Simulation summary

In8N2As4BiSb (Cm) was studied in BEEF-vdW (remark: doubtful: it includes the strain energy of another functional's geometry), where its energy of mixing from In4NAs2Sb and In4NAs2Bi in the P3m1 structure equals 0.779 meV/atom.